[DFT-r2SCAN] Ti6MoZn5 (space group Cmmm): abs. cross section per particle volume (small sphere in water, 400–700 nm) = 12 μm²/μm³, abs. cross section per particle volume (small sphere in water, 700–1350 nm) = 4.1 μm²/μm³